MnRh5B2 in Immm / r2SCAN / average Bader charge of Mn 0.80 e / average Bader charge of Rh -0.25 e / average Bader charge of B 0.22 e
K2Pb2O3 in I213 / r2SCAN / average Bader charge of K 0.82 e / average Bader charge of Pb 1.12 e / average Bader charge of O -1.30 e
Ba2ScCl7 in P21/c / r2SCAN+rVV10 / average Bader charge of Ba 1.64 e / average Bader charge of Sc 2.01 e / average Bader charge of Cl -0.76 e
LuAg(CO3)2 in C2/c / r2SCAN / average Bader charge of Ag 0.72 e / average Bader charge of Lu 2.33 e / average Bader charge of C 2.38 e / average Bader charge of O -1.30 e
LaNiGe2 in Cmcm / r2SCAN / average Bader charge of La 1.51 e / average Bader charge of Ni -0.45 e / average Bader charge of Ge -0.53 e
Ca3N4 in C2/m / r2SCAN / average Bader charge of Ca 1.43 e / average Bader charge of N -1.07 e
GdCoGe in Pnma / r2SCAN / average Bader charge of Gd 1.43 e / average Bader charge of Co -0.42 e / average Bader charge of Ge -1.01 e
Ti5VMn6 in Immm / r2SCAN / average Bader charge of Ti 1.10 e / average Bader charge of V 0.56 e / average Bader charge of Mn -1.01 e
LiGaThCl6 in P-31c / r2SCAN+rVV10 / average Bader charge of Li 0.92 e / average Bader charge of Ga 0.79 e / average Bader charge of Th 2.62 e / average Bader charge of Cl -0.72 e
NaPdTeO6 in P-31c / r2SCAN / average Bader charge of Na 0.90 e / average Bader charge of Pd 1.62 e / average Bader charge of Te 3.36 e / average Bader charge of O -0.98 e
YMg4Rh in Pmma / r2SCAN / average Bader charge of Y 1.34 e / average Bader charge of Mg 0.82 e / average Bader charge of Rh -4.60 e
NdRu2Si2 in I4/mmm / r2SCAN / average Bader charge of Nd 1.65 e / average Bader charge of Ru -1.05 e / average Bader charge of Si 0.22 e
Y5Mg4Pd in P4/mmm / r2SCAN / average Bader charge of Y 1.12 e / average Bader charge of Mg -0.86 e / average Bader charge of Pd -2.20 e
La4Ni3Ga in Pmm2 / r2SCAN / average Bader charge of La 1.14 e / average Bader charge of Ni -1.17 e / average Bader charge of Ga -1.06 e
SbTe in P-3m1 / r2SCAN+rVV10 / average Bader charge of Sb 0.40 e / average Bader charge of Te -0.40 e
La4B2CI5 in C2/m / r2SCAN+rVV10 / average Bader charge of La 1.61 e / average Bader charge of B -0.75 e / average Bader charge of C -1.37 e / average Bader charge of I -0.72 e
Ti8SnBi2 in C2/m / r2SCAN / average Bader charge of Ti 0.53 e / average Bader charge of Sn -1.44 e / average Bader charge of Bi -1.40 e
Ra2LuBiO6 in Fm-3m / r2SCAN / average Bader charge of Ra 1.62 e / average Bader charge of Lu 2.19 e / average Bader charge of Bi 2.58 e / average Bader charge of O -1.33 e
La2AlGe in Amm2 / r2SCAN / average Bader charge of La 1.21 e / average Bader charge of Al -0.37 e / average Bader charge of Ge -2.06 e
ZnSi2P3 in Imm2 / r2SCAN / average Bader charge of Zn 0.66 e / average Bader charge of Si 1.80 e / average Bader charge of P -1.42 e
Rb2AgHgBr5 in Cmc21 / r2SCAN+rVV10 / average Bader charge of Rb 0.84 e / average Bader charge of Ag 0.49 e / average Bader charge of Hg 0.72 e / average Bader charge of Br -0.58 e
MoRu3 in P-6m2 / r2SCAN / average Bader charge of Mo 0.45 e / average Bader charge of Ru -0.15 e
La2Pd4CuP3 in P-4m2 / r2SCAN / average Bader charge of La 1.64 e / average Bader charge of Pd -0.39 e / average Bader charge of Cu 0.05 e / average Bader charge of P -0.59 e
C4H8CdCl2N8 in P21/c / r2SCAN+rVV10 / average Bader charge of Cd 1.29 e / average Bader charge of C 1.80 e / average Bader charge of N -1.37 e / average Bader charge of H 0.49 e / average Bader charge of Cl -0.69 e
NaLa2PtO6 in P21/c / r2SCAN / average Bader charge of Na 0.86 e / average Bader charge of La 2.17 e / average Bader charge of Pt 1.74 e / average Bader charge of O -1.16 e
K2Hg2CdTe4 in C2/m / r2SCAN+rVV10 / average Bader charge of K 0.81 e / average Bader charge of Hg 0.13 e / average Bader charge of Cd 0.71 e / average Bader charge of Te -0.65 e
AgBiSn2Se4 in P2/m / r2SCAN+rVV10 / average Bader charge of Ag 0.39 e / average Bader charge of Bi 1.04 e / average Bader charge of Sn 0.94 e / average Bader charge of Se -0.83 e
MoPt2Ge2Si in Pmc21 / r2SCAN / average Bader charge of Mo 0.52 e / average Bader charge of Pt -0.95 e / average Bader charge of Ge 0.18 e / average Bader charge of Si 1.02 e
VW7 in R-3m / r2SCAN / average Bader charge of V 0.84 e / average Bader charge of W -0.12 e
Zr2CoZn in P4/mmm / r2SCAN / average Bader charge of Zr 1.19 e / average Bader charge of Co -1.29 e / average Bader charge of Zn -1.10 e
Ti10Ga6C in P-31m / r2SCAN / average Bader charge of Ti 1.19 e / average Bader charge of Ga -1.63 e / average Bader charge of C -2.15 e
CsSb(SO4)2 in P212121 / r2SCAN / average Bader charge of Cs 0.94 e / average Bader charge of Sb 2.14 e / average Bader charge of S 4.04 e / average Bader charge of O -1.39 e